Calculated properties

* ordered MgS0.25Te0.75 in Cm, (001) biaxial strain, ε = +1%: DFT (r2SCAN) lowest zone-centre optic mode frequency (negative when imaginary) 46.91 cm^-1, orientationally averaged electronic relative permittivity εr,∞ 4.770, n_avg (long-wavelength limit, mean over directions) 2.184
* Ti4Ru3Cu in Pmmm: PET-OMat-S (machine-learned potential) lowest zone-centre optic mode frequency (negative when imaginary) 75.79 cm^-1
* Zr5Ga in P4/mmm: DFT (r2SCAN) lowest zone-centre optic mode frequency (negative when imaginary) 73.82 cm^-1
* HfZrZn in P63/mmc: BEEF-vdW lowest zone-centre optic mode frequency (negative when imaginary) 52.79 cm^-1
* ordered In0.25Al0.75As0.75P0.25 in P3m1: DFT (PBEsol) lowest zone-centre optic mode frequency (negative when imaginary) 42.42 cm^-1, lattice thermal conductivity (κxx + κyy + κzz)/3 at 300 K 17.69 W m-1 K-1, lattice contribution to the thermal conductivity normal to the c axis at 300 K 21.68 W m-1 K-1, c-axis κ_lat at 300 K 9.697 W m-1 K-1, isotopically pure lattice thermal conductivity κ_pure at 300 K, averaged over x, y and z 17.70 W m-1 K-1
* PbSe2 in I4/mcm: optPBE-vdW lowest zone-centre optic mode frequency (negative when imaginary) -27.92 cm^-1
* ScGe2GaSeS4 in Cm: DFT (r2SCAN) lowest zone-centre optic mode frequency (negative when imaginary) -127.2 cm^-1
* L12 TiAl3 in Pm-3m, [110], [001] shear strain component = +1.5%: hybrid DFT (HSE06) lowest zone-centre optic mode frequency (negative when imaginary) 266.7 cm^-1
* MoTi2Al in Fm-3m, same cell size and shape as MoMn2Al: PET-OMat-S (machine-learned potential) lowest zone-centre optic mode frequency (negative when imaginary) 253.1 cm^-1
* hexagonal La2O3 in P-3m1, under uniaxial strain of -1.5% in the [1-100] direction: DFT (PBEsol) lowest zone-centre optic mode frequency (negative when imaginary) 103.3 cm^-1, orientationally averaged electronic relative permittivity εr,∞ 4.882, n_avg (long-wavelength limit, mean over directions) 2.210 [experiment: unstrained La2O3 (P-3m1): electronic permittivity = 4 (from refractive index squared), refractive index = 1.89 (at 2000 nm)]
* GeSi4 in I-4m2: DFT (PBEsol) lowest zone-centre optic mode frequency (negative when imaginary) 81.89 cm^-1
* Co4Pt in Immm, on the lattice of Co4Ni: DFT (r2SCAN) lowest zone-centre optic mode frequency (negative when imaginary) 88.05 cm^-1